{"compound": "wurtzite BeO", "space_group": "P63mc", "system": "oxygen divacancy, net charge +2 e", "method": "DFT-r2SCAN", "remark": "the vacancy's electrons may be shared out unevenly", "2-atom average of the O net atomic charge (Bader) at 3.5 Å from the defect center [e]": -1.73, "Bader effective charge of an individual O atom at a distance of 3.9 Å from the defect center [e]": -1.72}
{"compound": "alpha-Al2O3", "space_group": "R-3c", "system": "interstitial carbon atom, net charge 0 e", "method": "DFT-r2SCAN", "Bader effective charge of an individual O atom at a distance of 1.3 Å from the defect center [e]": -1.37, "Bader effective charge of an individual Al atom at a distance of 1.9 Å from the defect center [e]": 2.47, "Bader effective charge of an individual Al atom at a distance of 2.0 Å from the defect center [e]": 2.47, "2-atom average of the Al net atomic charge (Bader) at 2.3 Å from the defect center [e]": 2.51, "Bader effective charge of an individual O atom at a distance of 2.4 Å from the defect center [e]": -1.64, "2-atom average of the O net atomic charge (Bader) at 2.5 Å from the defect center [e]": -1.65}
{"compound": "monoclinic ZrHfO4", "space_group": "Pc", "system": "pair made of aluminum on the zirconium site and aluminum on the zirconium site, defect with net charge -2 in the polar orthorhombic polymorph, (001) planes occupied alternately by hafnium and zirconium", "method": "DFT-r2SCAN", "Bader effective charge of an individual O atom at a distance of 1.0 Å from the defect center [e]": -1.46, "Bader effective charge of an individual O atom at a distance of 1.7 Å from the defect center [e]": -1.39, "Bader effective charge of an individual O atom at a distance of 2.3 Å from the defect center [e]": -1.43, "Bader effective charge of an individual O atom at a distance of 2.4 Å from the defect center [e]": -1.38, "Bader effective charge of an individual Hf atom at a distance of 2.7 Å from the defect center [e]": 2.65, "Bader effective charge of an individual O atom at a distance of 2.7 Å from the defect center [e]": -1.38}
{"compound": "alpha-quartz SiO2", "system": "pair made of zirconium on the silicon site and arsenic on the silicon site, net charge +1 e", "method": "DFT-r2SCAN", "q_Bader(O) for one atom 3.0 Å from the defect center (higher of 2 distinct values at this distance) [e]": -1.33, "Bader effective charge of an individual O atom at a distance of 3.1 Å from the defect center [e]": -1.43, "Bader effective charge of an individual Si atom at a distance of 3.4 Å from the defect center [e]": 3.23, "Bader effective charge of an individual Si atom at a distance of 3.6 Å from the defect center [e]": 3.22, "Bader effective charge of an individual Si atom at a distance of 3.9 Å from the defect center [e]": 3.23, "Bader effective charge of an individual Si atom at a distance of 4.1 Å from the defect center [e]": 3.22}
{"compound": "hydroxylated monoclinic HfO2(-111), with 2.3 terminal OH and 2.3 bridging OH per nm²", "system": "surface O atom (bonded to Hf, and to Si of the adsorbate; accepting an H bond from O; level with the adsorbate-free surface's top heavy atom) beside the adsorbed product of the step O-H* + Si(nPr)(OMe)3 → O-Si(nPr)(OMe)2* + MeOH, coverage 0.76 per nm²", "method": "r²SCAN on r²SCAN+rVV10 geometries", "remark": "the product may have lower forms", "Bader atomic charge q(O) in the electronic ground state [e]": -1.47, "Q_Bader of O (final state, incl. core-hole charge) [e]": -0.85}
{"compound": "cubic In2O3", "system": "pair made of an interstitial hydrogen atom and aluminum on the indium site, charge +1, on the In site with 6 O at 2.18 Å, atom: O with 1 H at 0.98 Å, 1 Al at 2.05 Å, 3 In at 2.29 to 2.62 Å and 1 O at 2.59 Å, 1.0 Å from the defect", "method": "DFT-r2SCAN", "ground-state q_Bader(O) [e]": -1.42, "Bader charge difference Δq of O (defective minus pristine crystal) [e]": -0.13}
{"compound": "MgO", "space_group": "Fm-3m", "system": "interstitial O, charge 0", "method": "DFT-r2SCAN", "4-atom average of the O net atomic charge (Bader) at 3.0 Å from the defect center [e]": -1.67, "3-atom average of the O net atomic charge (Bader) at 3.7 Å from the defect center [e]": -1.66}
{"compound": "monoclinic ZrO2", "space_group": "P21/c", "system": "Hg on Zr's site, charge -2, atom: O with 2 Zr at 1.97 to 2.08 Å and 1 Hg at 2.22 Å, 2.2 Å from the defect", "method": "DFT-r2SCAN", "ground-state q_Bader(O) [e]": -1.22, "Bader charge difference Δq of O (defective minus pristine crystal) [e]": 0.08}
{"compound": "amorphous Si3N4 with 4.3 NH2 and 4.3 NH per nm²", "system": "O atom (bonded to O, and to N of the surface) of intact adsorbed O3, coverage 0.86 per nm²", "method": "r²SCAN on r²SCAN+rVV10 geometries", "remark": "one small patch, and a learned potential made the glass; the surface is metastable, as it has a lower form; at best metastable, as a reacted form is lower; less sure, as electrons probably drifted into a level that the hole pulls down", "Q_Bader of O (final state, incl. core-hole charge) [e]": -0.21, "Bader electrons gained by the adsorbate upon core-hole creation (overestimates the charge transfer)": 0.62}
{"compound": "alpha-SnO", "space_group": "P4/nmm", "system": "interstitial H next to interstitial H, charge +2", "method": "DFT-r2SCAN", "Bader effective charge of an individual O atom at a distance of 0.8 Å from the defect center [e]": -1.32, "Bader effective charge of an individual Sn atom at a distance of 2.0 Å from the defect center [e]": 1.33, "Bader effective charge of an individual O atom at a distance of 2.0 Å from the defect center [e]": -1.34, "Bader effective charge of an individual Sn atom at a distance of 2.1 Å from the defect center [e]": 1.32, "Bader effective charge of an individual O atom at a distance of 2.3 Å from the defect center [e]": -1.31, "Bader effective charge of an individual Sn atom at a distance of 2.8 Å from the defect center [e]": 1.33}
{"compound": "bare GaN(10-10)", "system": "O atom (in ClMoO2; bonded to Mo, and to Ga of the surface) of the adsorbed product of the step MoO2Cl2 → MoO2Cl* + Cl*, coverage 1.01 per nm²", "method": "r²SCAN on r²SCAN+rVV10 geometries", "remark": "the product may have lower forms", "Bader atomic charge q(O) in the electronic ground state [e]": -0.97}
{"compound": "(OH + H)/Si(100)-(2×1) (one pair per dimer, all OH on one side of the row)", "system": "O atom (bonded to C and Hf; accepting an H bond from O; one of 4 alike) of intact adsorbed Hf(OMe)4, θ = 0.85 nm⁻²", "method": "r²SCAN on r²SCAN+rVV10 geometries", "Bader atomic charge q(O) in the electronic ground state [e]": -1.23, "Q_Bader of O (final state, incl. core-hole charge) [e]": -0.71, "Bader electrons gained by the adsorbate upon core-hole creation (overestimates the charge transfer)": 0.10, "initial-state O 1s CLS range over like atoms (max − min) [eV]": 0.37}
{"compound": "hydroxylated h-La2O3(0001) with 10.0 OH nm⁻²", "system": "surface O atom (bonded to 2 H and 2 La; donating an H bond to O, donating an H bond to S; 0.1 Å above the adsorbate-free surface's top heavy atom) beside reacted EtSH (split into C2H5S (on La) and H (on O)), θ = 0.83 nm⁻²", "method": "r²SCAN on r²SCAN+rVV10 geometries", "remark": "one of several forms of this termination; the surface is metastable, as it has a lower form; other products may be lower", "Bader atomic charge q(O) in the electronic ground state [e]": -1.38}
{"compound": "cubic Y2O3", "space_group": "Ia-3", "system": "fluorine on the oxygen site, net charge +1 e", "method": "DFT-r2SCAN", "3-atom average of the O net atomic charge (Bader) at 3.5 Å from the defect center [e]": -1.47, "2-atom average of the O net atomic charge (Bader) at 3.7 Å from the defect center [e]": -1.46, "Bader effective charge of an individual O atom at a distance of 4.5 Å from the defect center [e]": -1.46, "2-atom average of the O net atomic charge (Bader) at 4.6 Å from the defect center [e]": -1.46}
{"compound": "β-Ga2O3", "system": "titanium on the gallium site, q = +1, 6-fold coordinated Ga site, host Ga–O bond lengths 1.94–2.08 Å", "method": "DFT-r2SCAN", "Bader effective charge of an individual O atom at a distance of 3.3 Å from the defect center [e]": -1.30, "Bader effective charge of an individual Ga atom at a distance of 3.4 Å from the defect center [e]": 1.91}
{"compound": "TiN(001)/m-HfO2(010)/TiN(001) stack", "system": "O atom (bonded to 3 Hf at 2.06 to 2.16 Å; 4.4 Å into the monoclinic HfO2(010) from the electrode's outer plane) in a stack", "method": "DFT-r2SCAN", "remark": "one small model of the interface; the stack has a lower, rebuilt form", "net atomic charge of O from Bader analysis of the ground state [e]": -1.34, "number of extra electrons on the core-ionised atom in bands within approximately 1 eV of the Fermi level": 0.00}
{"compound": "Si2N2O", "space_group": "Cmc21", "system": "Ti on Si's site, charge 0", "method": "DFT-r2SCAN", "Bader effective charge of an individual O atom at a distance of 3.3 Å from the defect center [e]": -1.64, "Bader effective charge of an individual N atom at a distance of 3.6 Å from the defect center [e]": -2.31, "Bader effective charge of an individual N atom at a distance of 5.0 Å from the defect center [e]": -2.31}
{"compound": "OH-terminated anatase TiO2(001) (4.7 terminal OH nm⁻²)", "system": "surface O atom (bonded to Ti, and to Hf of the adsorbate; accepting an H bond from O; 0.1 Å above the adsorbate-free surface's top heavy atom) beside reacted Hf(NMe2)4 (turned into C8H25HfN4 (with H from the slab, on O and Ti)), θ = 0.78 nm⁻²", "method": "r²SCAN on r²SCAN+rVV10 geometries", "remark": "the real surface's full reconstruction is left out; other products may be lower", "Bader atomic charge q(O) in the electronic ground state [e]": -1.14, "Q_Bader of O (final state, incl. core-hole charge) [e]": -0.73}
{"compound": "clean RuAl(110) slab", "system": "O atom (bonded to Al and 2 Ru of the surface; one of 3 alike) of reacted O3 (split into 3 × O (on Al and Ru)), θ = 1.00 nm⁻²", "method": "r²SCAN on r²SCAN+rVV10 geometries", "remark": "other products may be lower", "Bader atomic charge q(O) in the electronic ground state [e]": -1.16, "Q_Bader of O (final state, incl. core-hole charge) [e]": -0.80, "Bader electrons gained by the adsorbate upon core-hole creation (overestimates the charge transfer)": 0.65, "initial-state O 1s CLS range over like atoms (max − min) [eV]": 0.20}
{"compound": "monoclinic ZnGaInO4", "space_group": "P2/m", "system": "pair made of tin on the gallium site and aluminum on the gallium site, Ga and Zn ordered in rows, charge +1, atom: O with 1 Al at 1.83 Å, 1 Sn at 1.99 Å and 1 Zn at 2.03 Å, 1.8 Å from the defect", "method": "DFT-r2SCAN", "ground-state q_Bader(O) [e]": -1.41, "Bader charge difference Δq of O (defective minus pristine crystal) [e]": -0.11}
{"compound": "hydroxylated wurtzite ZnO(0001) (5.6 bridging OH/nm²)", "system": "O atom (in C2H5O3Zn; bonded to O and Zn) of the adsorbed product of the step O-ZnEt* + O3 → O-Zn(OOOEt)* (earlier: ZnEt2 binds at O-H and loses Et as C2H6), θ = 0.92 nm⁻²", "method": "r²SCAN on r²SCAN+rVV10 geometries", "remark": "the slab has an unscreened polarization field; the product may have lower forms", "Bader atomic charge q(O) in the electronic ground state [e]": -0.56, "Q_Bader of O (final state, incl. core-hole charge) [e]": -0.29, "Bader electrons gained by the adsorbate upon core-hole creation (overestimates the charge transfer)": 0.23}